Computed values

When 1/2⟨111⟩ screw dislocation with an S interstitial in Nb (space group #229) (Burgers vector 1/2⟨111⟩, line along ⟨111⟩, one defect per 8.5 Å of line) is calculated with PBEsol, the nearest-neighbor distance of S in the bulk is 2.24 Å and the net charge on the sulfur atom from Löwdin population analysis, in the bulk is 0.23 e.
When a near-interface P–H complex (P on the Si site) in SiO2/Si(001) (2.7 Å into the Si from interface 1) is calculated with HSE06 (remark: one site in one model; includes a wider rearrangement of the stack; not checked against measurements), the hydrogen binding energy (positive when bound, relative to the free atom) for a charge-conserving reaction at q = 0 is 3.03 eV, the H binding energy with respect to the isolated atom, Fermi energy at the valence-band edge of Si (positive if binding is favourable) is 2.43 eV, the H binding energy with respect to the isolated atom, Fermi energy at the centre of the Si band gap (positive if binding is favourable) is 3.00 eV and the H binding energy with respect to the isolated atom, Fermi energy at the conduction-band edge of Si (positive if binding is favourable) is 3.03 eV.
We ran r2SCAN on an In atom (neighbours O at 2.20, 2.20, 2.24, 2.28 and 2.37 Å; nearest metal Zn at 2.99 Å; 2.13 Å from the defect) with the most spin in its sphere at an O vacancy with one H 2.9 Å away (charge 0; as H on metal; the missing O was bonded to 3 In; the metals nearest to the vacant site are In at 2.1 Å, In at 2.5 Å, In at 2.6 Å, Ga at 2.7 Å and Ga at 3.1 Å) in amorphous InGaZnO_x (In/Ga/Zn molar ratio 2/1/3) (remark: not checked against measurements; a learned potential made the glass; the structure isn't a minimum in HSE06; it may ionize in a larger cell; this method's Ga and In couplings were 30 to 70% too small in two measured radicals; the isotropic part lacks core polarization; this form is never the stable one in HSE06) and found that its isotropic hyperfine interaction with the indium-115 nucleus is 4591 MHz, its principal value of A(¹¹⁵In) with the smallest magnitude is 4522 MHz, its principal ¹¹⁵In hyperfine coupling constant of intermediate magnitude is 4525 MHz and its largest-magnitude principal value of the ¹¹⁵In hyperfine tensor is 4725 MHz.
When HfO2 with the monoclinic P21/c structure and dual cation substitution by Al (9.38%) and V (9.38%) (stress-free, one quasi-random Hf26Al3V3O64 cell) is calculated with r2SCAN+rVV10, the effective CN of O is 2.9 and the mean bond distance of O to its bonded neighbours is 2.039 Å.
When polar orthorhombic (Pca21) HfO2 with Mg on 3.12% of the cation sites and Nb on 6.25% of the cation sites (stress-free, one quasi-random Hf29Nb2MgO64 cell, uniform polarization reversal with oxygen crossing the cation planes, through Pbcm) is calculated with HSE06 on r2SCAN+rVV10 geometries, the computed band gap (at the transition state) is 4.73 eV.
We ran ωB97M-V//r2SCAN+rVV10 on RuCp2 adsorbed on fluorinated wurtzite ZnO(0001), with 5.6 bridging F per nm² (coverage 0.92 per nm², intact) (remark: not checked against measurements; the slab has an unscreened polarization field; a bond of the surface opens) and found that its E_slab+ads − E_slab − E_ads,free is -1.25 eV.
When Al(C2H5)(dmap) adsorbed on Al/Cu-terminated θ-CuAl2(101) (dmap: 1-dimethylamino-2-propoxide) is calculated with rev-vdW-DF2, the net charge of the adsorbed species by Bader analysis is 0.34 e, the adsorbate-induced work function change, one adsorbate per 1.88 nm² is -1.16 eV and the ω_max of the adsorbate (harmonic) is 3055 1/cm.
When subsurface sulfur occupying an interstitial position in Si-terminated ZrSi2(021) (axes c < a < b, 1.6 S atoms/nm², most stable site 2.58 to 5.16 Å deep) is calculated with rev-vdW-DF2 (remark: metastable, as a structure with a displaced host atom lies over 1 eV lower), the maximum atomic displacement d_max in the host is 0.52 Å and the lattice distortion energy of the host is 1.93 eV.
When the loss of one H atom from adsorbed CH3CH(CH3)OH to the Rh(111) surface, leaving CH3CH(CH3)O* and H*, at a PF3 precoverage of 3.0 per nm² (1.01 nm² cell) is calculated with harmonic transition-state theory on optB88-vdW//rev-vdW-DF2 (remark: the same calculation in rev-vdW-DF2 missed its lab check on clean surfaces' barriers; any barrier to entering the layer is left out; may be too fast, as any rise to the separated fragments isn't counted), the common logarithm of the reaction probability per surface collision from the gas phase at 300 °C, layer blocking not included is -0.8.
We ran HSE06 on monoclinic (P21/c) HfO2 with Y on 3.12% of the cation sites and H on 1.56% of the anion sites (stress-free, one quasi-random Hf31YO63H cell) and found that its average low-frequency dielectric constant at constant strain is 16.8, its lowest principal static dielectric constant at constant strain is 14.2, its ε2^S (static, ε1^S ≤ ε2^S ≤ ε3^S, principal values) is 17.3 and its largest principal static dielectric constant at fixed strain is 18.8.
We ran binary-encounter-Bethe (BEB) theory on G0W0 levels//ωB97X-D3(BJ) on gaseous BCl(OH)2 (name: chlorodihydroxyborane) (remark: not checked against measurements) and found that its Maxwellian electron-impact ionization rate coefficient at Te = 2 eV is 8.5e-17 m³/s, its Maxwellian electron-impact ionization rate coefficient at Te = 3 eV is 9.7e-16 m³/s, its Maxwellian electron-impact ionization rate coefficient at Te = 5 eV is 8.1e-15 m³/s and its Maxwellian electron-impact ionization rate coefficient at Te = 10 eV is 5e-14 m³/s.
We ran PBEsol on non-centrosymmetric orthorhombic Pca21 ZrO2 co-substituted with N on 1.56% of the anion positions and Cl on 1.56% of the anion positions (stress-free, Zr32O62NCl cell, uniform polarization reversal with the polar and spacer layers swapping roles) (remark: not checked against measurements) and found that its end-point energy difference of the switching path (final minus initial) at fixed dopant arrangement is 36.5 meV per formula unit and its c-axis spontaneous polarization, half the polarization change on switching is 49.8 μC/cm².
We ran r2SCAN on HSE06 geometries on the Fe-Ca pair (Fe_Ga–Ca_Ga) in monoclinic Ga2O3 (charge +1, spin 3/2, on the Ga site with 6 O at a mean 2.00 Å and the Ga site with 6 O at a mean 2.00 Å, about C1 symmetry, nucleus: Fe with 6 O at 1.74 to 1.96 Å, part of the defect and with the most spin) (remark: the ground state is unsure) and found that its N↑ − N↓ in the atom's Voronoi cell is 2.451 electrons.
We ran HSE06 on the vacancy-Te pair (v_Ga–Te_As) in CuAu-type InGaAs2 (an ordered alloy, in its lowest form at each charge) (remark: not checked against measurements) and found that its lowest principal elastic dipole moment at charge -2 and EF = Ev (positive sign: defect expands the lattice) is -2.9 eV, its middle eigenvalue of the elastic dipole tensor, charge state -2, EF at the valence band maximum (positive for lattice expansion) is -2.6 eV and its highest principal component of the elastic dipole tensor, P_max (charge state -2, Fermi level at the valence band maximum, positive for expansion of the host) is 0.5 eV.
We ran r2SCAN+rVV10 with HSE06 band edges + a hydrogenic model with r2SCAN's band mass on Li on Bi's site in rhombohedral Bi2Te3 (space group R-3m) (in the growth that favours it most, with chemical potentials relative to the elements of -1.77 eV for Li and -0.67 eV for Bi) (remark: not checked against measurements) and found that its defect formation energy at the valence band maximum (q = 0) is 1.18 eV and its defect formation energy at the valence band maximum (q = -1) is 1.18 eV.
When gaseous Al(iPr)3 (name: triisopropylaluminium) is calculated with binary-encounter-Bethe (BEB) theory on Hartree-Fock orbitals with an ωB97M-V threshold (remark: this method missed its lab check), the maximum total electron-impact ionization cross section is 28.1 Å².